With PBEsol on r²SCAN geometries, we obtain for the model's only Hf atom bonded to four O and one Al in the amorphous HfO2 in a stack of amorphous HfO2 between Ti3AlC(001) electrodes (remark: atoms' shifts narrowly missed their lab check; one small model of the interface; the stack's own moments are left out; the shift's zero is unsure by a few tenths of an eV; the frozen core made Hf's shifts 21% too large in test molecules) an initial-state Hf 4f binding-energy shift (relative to the mean line 3 to 5.5 Å from the metal in the amorphous HfO2) of -0.15 eV.
Calculations on the model's only Hf atom bonded to five O in the orthorhombic Hf0.5Zr0.5O2 in a stack of Hf<sub>0.5</sub>Zr<sub>0.5</sub>O<sub>2</sub> (orthorhombic) between two W(001) contacts with PBEsol on r²SCAN geometries (remark: atoms' shifts narrowly missed their lab check; one small model of the interface; the shift's zero is unsure by a few tenths of an eV; the frozen core made Hf's shifts 21% too large in test molecules) yield an initial-state Hf 4f binding-energy shift (relative to the mean line 3 to 5.5 Å from the metal in the orthorhombic Hf0.5Zr0.5O2) of -0.28 eV.
Calculations on the model's only Hf atom bonded to four O and three W in the amorphous HfO2 in a stack of amorphous HfO<sub>2</sub> sandwiched between two W(110) electrodes with PBEsol on r²SCAN geometries (remark: atoms' shifts narrowly missed their lab check; one small model of the interface; the stack has a lower, rebuilt form; the shift's zero is unsure by a few tenths of an eV; the frozen core made Hf's shifts 21% too large in test molecules) yield an initial-state Hf 4f binding-energy shift (relative to the mean line 3 to 5.5 Å from the metal in the amorphous HfO2) of -0.22 eV.
With PBEsol on r²SCAN geometries, we obtain for the model's only Hf atom bonded to five O and two Ti in the orthorhombic Hf0.5Zr0.5O2 in a stack of o-Hf<sub>0.5</sub>Zr<sub>0.5</sub>O<sub>2</sub> layer with a TiN(111) electrode on each side (remark: atoms' shifts narrowly missed their lab check; one small model of the interface; the stack's own moments are left out; the shift's zero is unsure by a few tenths of an eV; the frozen core made Hf's shifts 21% too large in test molecules) an initial-state Hf 4f binding-energy shift (relative to the mean line 3 to 5.5 Å from the metal in the orthorhombic Hf0.5Zr0.5O2) of -0.14 eV.
Calculations on the model's only Hf atom bonded to eight O in the amorphous HfO2 in a stack of amorphous HfO2 on amorphous InGaZnO4 with PBEsol on HSE06 geometries (remark: atoms' shifts narrowly missed their lab check; one small model of the interface; the frozen core made Hf's shifts 21% too large in test molecules) yield an initial-state Hf 4f binding-energy shift (relative to the mean line inside the amorphous HfO2) of 0.04 eV.
With PBEsol on HSE06 geometries, we obtain for the model's only Hf atom bonded to five O in the amorphous HfO2 in a stack of all-amorphous La<sub>2</sub>O<sub>3</sub>-on-HfO<sub>2</sub> stack (remark: atoms' shifts narrowly missed their lab check; one small model of the interface; the frozen core made Hf's shifts 21% too large in test molecules) an initial-state Hf 4f binding-energy shift (relative to the mean line inside the amorphous HfO2) of -0.42 eV.